Calculated properties

- bare (010) β-Ga2O3, C atom (bonded to H and 2 C; one of 5 alike) of intact adsorbed aniline, areal coverage of 0.73 per square nanometer: r²SCAN+rVV10 (remark: the surface is metastable, as it has a lower form) bond distance R(C–H) 1.08 Å, interatomic distance between bonded C atoms 1.39 Å, Δz above the uppermost heavy atom of the adsorbate-free surface 3.0 Å
- bare W(110), C atom (bonded to H, 2 C and Pt, and to W of the surface) of intact adsorbed Pt(MeCp)Me3, coverage 0.88 per nm²: r²SCAN+rVV10 (remark: partly dissociated, with a bond stretched by over 18%; at best metastable, as a reacted form is lower) bond distance R(C–H) 1.09 Å, shortest C–C bond length 1.51 Å, longest C–C bond length 1.55 Å, bond distance R(C–Pt) 2.21 Å, r(C_ads–W_surf) 2.34 Å, Δz above the uppermost heavy atom of the adsorbate-free surface 2.4 Å
- aminated m-HfO2(001) with 3.8 bridging NH2/nm² and 3.8 bridging OH/nm², C atom (bonded to 3 H and C; C-C 1.48 Å) of intact adsorbed acetylacetone (enol), areal coverage of 0.95 per square nanometer: r²SCAN+rVV10 (remark: the surface is metastable, as it has a lower form; at best metastable, as a reacted form is lower) bond distance R(C–H) 1.09 Å, Δz above the uppermost heavy atom of the adsorbate-free surface 3.5 Å
- pristine α-Al2O3(1-102), C atom (in C5H7O2; bonded to 3 H and C; one of 2 alike) of reacted acetylacetone (enol) (split into C5H7O2 (on Al) and H (on O)), areal coverage of 0.82 per square nanometer: r²SCAN+rVV10 (remark: other products may be lower) bond distance R(C–H) 1.09 Å, interatomic distance between bonded C atoms 1.50 Å, Δz above the uppermost heavy atom of the adsorbate-free surface 3.2 Å
- clean (0001) surface of cobalt, C atom (in CH3; bonded to 3 H, and to 3 Co of the surface) of the adsorbed product of the step InMe3 → InMe2* + Me*, areal coverage of 1.19 per square nanometer: r²SCAN+rVV10 (remark: the product may have lower forms) bond distance R(C–H) 1.11 Å, closest C–Co contact distance to the surface 2.16 Å, distance from C to the farthest surface Co atom bonded to it 2.17 Å, Δz above the uppermost heavy atom of the adsorbate-free surface 1.7 Å
- silanol-terminated SiO2 (α-cristobalite, (101) face) with 4.9 single ≡Si–OH sites per nm², C atom (in C4H10AlO3; bonded to 2 H, C and Al; one of 2 alike) of the adsorbed product of the step O-AlEt2* + O3 → O-AlEt(CH2CH2-OOOH)* (earlier: AlEt3 monomer binds at O-H and loses Et as C2H6), areal coverage of 0.61 per square nanometer: r²SCAN+rVV10 (remark: the product may have lower forms) bond distance R(C–H) 1.10 Å, interatomic distance between bonded C atoms 1.54 Å, bond distance R(C–Al) 1.96 Å, Δz above the uppermost heavy atom of the adsorbate-free surface 1.7 Å
- Ir(111), with a quarter layer of O in fcc hollows (2×2), C atom (bonded to 3 H and Al) of intact adsorbed AlMeCl2, coverage 0.98 per nm²: r²SCAN+rVV10 (remark: at best metastable, as a reacted form is lower) bond distance R(C–H) 1.09 Å, bond distance R(C–Al) 1.93 Å, Δz above the uppermost heavy atom of the adsorbate-free surface 3.0 Å
- amorphous Si3N4 bearing 4.3 NH2 groups and 4.3 NH groups per square nanometer, C atom (in a molecule with no bond to the surface; bonded to H and 2 C; one of 5 alike) of intact adsorbed aniline, areal coverage of 0.86 per square nanometer: r²SCAN+rVV10 (remark: one small patch, and a learned potential made the glass; the surface is metastable, as it has a lower form) bond distance R(C–H) 1.08 Å, shortest C–C bond length 1.39 Å, longest C–C bond length 1.40 Å, Δz above the uppermost heavy atom of the adsorbate-free surface 1.9 Å
- bare Al(111), C atom (bonded to 2 H, O and C; one of 4 alike) of intact adsorbed Si(OEt)4, coverage 0.91 per nm²: r²SCAN+rVV10 bond distance R(C–H) 1.10 Å, bond distance R(C–O) 1.44 Å, interatomic distance between bonded C atoms 1.51 Å, Δz above the uppermost heavy atom of the adsorbate-free surface 3.9 Å